DFT results

La3Pd4Zn7 in C2/m, monoclinic by DFT-r2SCAN → electrons per atom (filled shells, Zn 3d) 10, band centre from the Fermi level (filled shells, Zn 3d) -7.38 eV
Sc6As2Te3S in C2/m, monoclinic by DFT-r2SCAN → field gradient Vzz (As) 0.64 ×10²¹ V/m², field gradient's asymmetry (As) 0.62, quadrupole coupling size (As) 4.84 MHz, highest NQR line (As) 2.57 MHz, field gradient Vzz (S) 1.06 ×10²¹ V/m², field gradient's asymmetry (S) 0.42
MgPt2 in I41/amd, tetragonal by DFT-r2SCAN → colour CIELAB (L*) 83, colour CIELAB (a*) 0.00, colour CIELAB (b*) 5, colour CIELAB (C*) 5
Ba5Ge4 in C2/m, monoclinic by DFT-r2SCAN → electrons per atom (filled shells, Ba 5p) 6.0, band centre from the Fermi level (filled shells, Ba 5p) -14.27 eV, electrons per atom (filled shells, Ge 4s) 1.6, band centre from the Fermi level (filled shells, Ge 4s) -7.87 eV, electrons per atom (filled shells, Ge 4p) 3.7, band centre from the Fermi level (filled shells, Ge 4p) -1.74 eV
CuCrSbO6 in P42nm by r2SCAN+U → quadrupole coupling size (Cr) 32.6 MHz, highest NQR line (Cr) 16.6 MHz, field gradient Vzz (Sb) 4.99 ×10²¹ V/m², field gradient's asymmetry (Sb) 0.12, quadrupole coupling size (Sb) 65.5 MHz, highest NQR line (Sb) 19.6 MHz
RhCuAuIn in Pmmm, orthorhombic by DFT-r2SCAN → mean Bader charge (Rh) -0.39 e, mean Bader charge (Cu) 0.19 e, mean Bader charge (Au) -0.59 e, mean Bader charge (In) 0.79 e
MgSO3·6H2O in R3, rhombohedral by r2SCAN+rVV10 → elastic constant (C11) 72.3 GPa, elastic constant (C12) 40.8 GPa, elastic constant (C13) 28.2 GPa, elastic constant (C33) 32.1 GPa, elastic constant (C44) 10.3 GPa, elastic constant (C14) -1.2 GPa
NiPd4Cu3 in P4/mmm, tetragonal by DFT-r2SCAN → elastic constant (C11) 288 GPa, elastic constant (C12) 69.4 GPa, elastic constant (C13) 161 GPa, elastic constant (C33) 199 GPa, elastic constant (C44) 97.4 GPa, elastic constant (C66) 14.8 GPa